Calculated properties

At the RPBE//r2SCAN+rVV10 level, the reaction O-H* + Si3H8 → O-SiH2(SiH3)* + SiH4 (first ligand exchange) on OH-terminated α-cristobalite SiO2(101) with 4.9 OH nm⁻² as single silanols (in-plane supercell area of 1.63 nm²) (remark: not checked against measurements) shows an E(pre-reaction complex) − E(surface) − E(gas-phase reactant) of 0.33 eV, a ΔE_rxn (separated reactants → separated products) of -0.58 eV, an energy of reaction ΔE_r at the most favourable site studied (reactants and products both separated) of -0.49 eV, a reaction energy from isolated reactants to adsorbed products (before desorption) of -0.43 eV and an E_des of the gas-phase product of -0.14 eV. At the r2SCAN on r2SCAN+rVV10 geometries level, reacted acetylacetone (enol) (split into C5H7O2 (on Zr) and H (on O)) on hydroxylated monoclinic ZrO2(001) surface (7.5 bridging OH/nm²) (adsorption density 0.93 nm⁻²) (remark: other products may be lower) shows an adsorbate-induced vacuum level shift relative to the adsorbate-free surface of -0.51 eV. At the PBEsol on HSE06 geometries level, a P–As defect pair (P(N)–As(N)) in wurtzite gallium nitride (charge +1, spin 1/2, about C1 symmetry, nucleus: Ga with 2 N at 1.87 Å, 1 P at 2.23 Å and 1 As at 2.30 Å, 2.3 Å from the atom with the most spin) (remark: the isotropic part lacks core polarization) shows a Fermi contact term for ⁶⁹Ga of -27.5 MHz and a Ga-69 dipolar hyperfine constant A_dip (A∥ = A_iso + 2A_dip) of 23.4 MHz. According to ωB97M-V//ωB97X-D3(BJ), the gas-phase reaction CoCl2 + HCOOH → Co(HCOO)Cl + HCl has a κ_Eck at 100 °C for the highest-lying TS of 1, a κ_Eck at 200 °C for the highest-lying TS of 1, a κ_Eck at 300 °C for the highest-lying TS of 1 and a κ_Eck at 400 °C for the highest-lying TS of 1. According to r2SCAN+rVV10, cubic rocksalt (B1) GaN with lithium and hafnium substituting 12.5% and 25% of the cations, respectively (stress-free, Ga30Hf12Li6N48 SQS supercell, one configuration) (remark: not checked against measurements) has an a lattice parameter of 4.370 Å. According to LDA, Ga,V-codoped polar orthorhombic ZrO2 (Pca2₁) with 3.12% Ga and 3.12% V on the cation sites (zero external stress, single Zr30GaVO64 SQS cell, concerted ferroelectric switching by O migration across the cation layers via Pbcm) (remark: not checked against measurements) has an activation barrier for ferroelectric switching of 119.6 meV per formula unit, a reaction energy of polarization switching, E_final − E_initial, without dopant rearrangement of -0.3 meV per formula unit and a P_s = ΔP/2 along the c axis of 72.4 μC/cm². According to rev-vdW-DF2, the reaction Ru(hfac)2(CO)2(g) + SiH4(g) → Ru(s) + SiH3OC(CF3)(CHC(CF3)(O))(g) + Hhfac(g) + 2 CO(g) (Hhfac: hexafluoroacetylacetone (enol), hfac: hexafluoroacetylacetonate) (remark: this method missed its lab check, putting depositions too far uphill) has a reaction energy without zero-point or thermal corrections of 1.68 eV, a Gibbs free energy of reaction at 200 °C and 1 bar partial pressure of each gas of -0.19 eV, a Gibbs free energy of reaction at 300 °C and 1 bar partial pressure of each gas of -0.57 eV and a Gibbs free energy of reaction at 400 °C and 1 bar partial pressure of each gas of -0.95 eV. At the r2SCAN level, the Cl interstitial (Cl(i)) in yttrium aluminum garnet (YAG) (remark: the spin is unsure; a lower state may be missing; the guest may have taken a host atom's site) shows a no. of unpaired e⁻ (charge +2) of 1, a no. of unpaired e⁻ (charge +1) of 0.0, a no. of unpaired e⁻ (charge 0) of 1, a Cl local moment for q = +2 (PAW sphere) of 0.12 μ_B and a Cl local moment for q = 0 (PAW sphere) of 0.00 μ_B. At the RPBE//r2SCAN+rVV10 level, the ligand transfer F* + SiF2Cl2 → Cl* + SiF3Cl, which hands Cl to a top Hf atom (originally bonded to 5 F and 3 O) on F-covered monoclinic HfO2(-111), 18.3 F atoms/nm² (surface area of 1.31 nm² per cell) (remark: r2SCAN+rVV10 missed its lab check on barriers; other bonds change too; the barrier may be largely the molecule's release from another site; the product has a lower form; the starting site has a lower form; the surface is metastable, as it has a lower form) shows an E_a,overall (largest rise from any state to a later one, incl. desorption) of 1.70 eV. According to RPBE//r2SCAN+rVV10, the etch step (*Si)2(*SiBr)SiBr + MeOH(g) → (*Si)2(*SiBr)Si(OCH3) + HBr(g) (MeOH replacing Br) on bromine-passivated Si(100)-2×1 surface with one bromine atom on each dimer atom (simulation cell of 1.18 nm²) (remark: not checked against measurements) has an E_ads = E(surface + reactant) − E(surface) − E(reactant) of 0.07 eV, a ΔE (separated reactants → separated products) of 0.18 eV, a reaction energy from separated reactants to adsorbed products of 0.28 eV and a desorption energy E_des of the volatile product of -0.11 eV. According to HSE06, a Na–Ag defect pair (Na(Zn)–Ag(Zn)) in wurtzite zinc oxide [P63mc, #186] (charge -1, spin 1/2, about Cs symmetry, nucleus: O with 3 Zn at 1.93 to 1.97 Å and 1 Ag at 2.12 Å, 2.12 Å from the atom with the most spin) (remark: sensitive to the k-mesh) has an a_iso(¹⁷O) of -9.86 MHz, a ¹⁷O anisotropic HFCC A_aniso (A∥ = A_iso + 2A_aniso) of -12.3 MHz, a nuclear quadrupole coupling constant of ¹⁷O of -0.89 MHz, an EFG asymmetry parameter η of 0.21, a ∫(ρ↑ − ρ↓) dV over the atom's Voronoi cell of 0.069 electrons and an atomic s spin population ρ_s (PAW sphere) of 0.002 electrons. According to HSE06, an ordinary bond between two Si atoms near the boundary between SiO2 and Si0.75Ge0.25(001) epitaxially strained to Si (in the Si0.75Ge0.25, 1.6 Å away from interface 1, site bonded to 1 oxygen and 3 silicon atoms) (remark: one site in one model) has a shortest distance across the site, Si-Si (charge state +2) of 3.20 Å. At the DD-PBE0 on HSE06 geometries level, a Zr–F defect pair (Zr(Y)–F(O)) in C-type yttrium oxide (charge +1, spin 1/2, on the Y site with 6 O at a mean 2.28 Å, about C1 symmetry, nucleus: Y with 6 O at 2.25 to 2.34 Å, 3.48 Å from the atom with the most spin) shows a ∫(ρ↑ − ρ↓) dV over the atom's Voronoi cell of 0.004 electrons. At the HSE06 level, N at the O position (N(O)) in hexagonal lanthanum oxide (spin magnetic moments of 2 and 1 μB in charge states +3 and +2, respectively) (remark: one charge is never the lowest (negative U); such values missed their lab check) shows a 0 K emission peak width (FWHM) for capture of a CBM electron by the +3 charge state of 0.46 eV. According to CCSD(T)//ωB97X-D3(BJ), the gas-phase dissociative electron attachment e⁻ + ScH(iPr)2 → Sc(iPr)2 + H⁻ (remark: not checked against measurements) has a thermodynamic threshold energy at 0 K of 2.59 eV. At the r2SCAN+rVV10//rev-vdW-DF2 level, the reaction MoCp(CO)2(NO)* + O* → MoCp(CO)(NO)* + CO2* on Mo(321) precovered with 10.8 O per nm² (1.67 nm² cell) (remark: the same calculation in rev-vdW-DF2 missed its lab check on clean surfaces' barriers; the barrier may be too high, as the path starts above the reactants' lowest state; the layer rearranges into a higher form than its reference, and a lower one may exist; the clean surface's cell may differ in width; the clean surface's value is doubtful) shows a change in apparent activation energy relative to the clean surface, both measured from the gas phase of 4.52 eV. At the r2SCAN ΔSCF on HSE06 geometries level, a Ga atom (bonded to 3 N at 1.95 to 2.07 Å and 1 Si at 2.40 Å; 1.8 Å from the defect's centre; 0.6 Å into the Al0.25Ga0.75N from the interface at the metal face (0001) of Al0.25Ga0.75N) at an N vacancy (charge -1; 1.2 Å into the amorphous Si3N4 from the interface at the metal face (0001) of Al0.25Ga0.75N) in a stack of Al0.25Ga0.75N capped with Si3N4 on its polar surfaces (remark: atoms' shifts narrowly missed their lab check; one small model of the interface) shows a Ga 2p core-level shift relative to the mean binding energy inside defect-free Al0.25Ga0.75N of -0.71 eV. At the r2SCAN level, the nearest metal to an H on metal at an O vacancy holding two H (charge 0) in amorphous In-Ga-Zn oxide (In:Ga:Zn = 5:1:3) (remark: such values missed their lab check, which had only other elements; a learned potential made the glass; some sites include a lasting rearrangement of the glass) shows an average absolute ¹¹⁵In quadrupole coupling constant C_Q over 8 sites occupied by In of 259 MHz, a lower end of the range of ¹¹⁵In C_Q magnitudes at 8 indium sites of 159 MHz, a magnitude of the ¹¹⁵In NQCC C_Q, highest of 8 In-occupied sites of 441 MHz, a standard deviation (1σ) of the magnitude of the ¹¹⁵In quadrupolar coupling constant C_Q over 8 In sites of 100 MHz, a ¹¹⁵In NQCC magnitude abs(C_Q), averaged over the 4 sites where it is bonded to 4 O and 1 H of 204 MHz and a ¹¹⁵In NQCC magnitude abs(C_Q), averaged over the 3 sites where it is bonded to 5 O and 1 H of 273 MHz. According to r2SCAN+rVV10, the band of the N-H stretch of hydrogen-bonded NH bonded to two Si (one mode per cell) at the reacting site after the step Ru(dmbd)(CO)3 → Ru(dmbd)(CO)2* + CO (dmbd = 2,3-dimethylbutadiene) on β-Si3N4(0001) with 6.0 NH2 and 6.0 NH per nm² (1.5 nm² cell) (remark: such values missed their lab check in r2SCAN+rVV10; the product may have lower forms; rough for a hydrogen-bonded group) has an anharmonic wavenumber estimated from a Morse potential of 3357 cm⁻¹. At the harmonic transition-state theory on RPBE//rev-vdW-DF2 level, CH2CHCCCHCHC(ads) → CHCHCCCHCHC(ads) + H(ads) on the Ir(100) surface shows a log10 of the rate constant of the forward reaction in s⁻¹ at 200 °C of 9.8, a log10 of the rate constant of the forward reaction in s⁻¹ at 300 °C of 10.4, a log10 of the rate constant of the forward reaction in s⁻¹ at 400 °C of 10.8 and a 300 °C reverse rate constant per site at unit coverages, log10(k/s⁻¹) of 7.6. According to optB88-vdW//rev-vdW-DF2, the AlH(CH3)2* → AlH(CH3)* + CH3* step on a mixed Al/Co-terminated CoAl(110) slab carrying 6.6 co-adsorbed CO per nm² (in-plane cell area 0.91 nm²) (remark: this method puts whole depositions too far uphill) has a ΔE of reaction with adsorbates at infinite separation of -0.20 eV. According to HSE06 ΔSCF, an In atom (bonded to 6 O at 2.09 to 2.21 Å; 3.2 Å from the defect's centre; 2.2 Å into the amorphous In2O3 from the interface) at an In vacancy with added 3 H (charge +2; 3.5 Å into the amorphous In2O3 from the interface) in a stack of amorphous In2O3 with an amorphous HfO2 overlayer (remark: atoms' shifts narrowly missed their lab check; one small model of the interface; includes a wider rearrangement of the stack) has an In 3d binding energy shift relative to the average inside the defect-free amorphous In2O3 of -0.13 eV. At the optB88-vdW//rev-vdW-DF2 level, the decomposition of chemisorbed or physisorbed CHCHN to surface-bound C2H2 and N on Co/Si-terminated CoSi2(110) (remark: the same calculation in rev-vdW-DF2 missed its lab check) shows an activation energy (E_a) relative to the adsorbed reactant state of 1.42 eV. At the ωB97X-D3(BJ) level, the bimolecular gas-phase exchange MoCl5 + Al(C2H5)3 → Mo(C2H5)Cl4 + Al(C2H5)2Cl shows a length of the newly formed Mo–C bond in the first product of 2.11 Å, a Mo-C Mayer BO (bond formed, product 1) of 1.02, a Hirshfeld charge of Mo in the first product of 0.64 e, a new Al–Cl bond length in the second product of 2.11 Å, a Mayer bond order (MBO) of the newly formed Al–Cl bond in the second product of 1.14 and a Hirshfeld charge at the Al center of the second product of 0.56 e.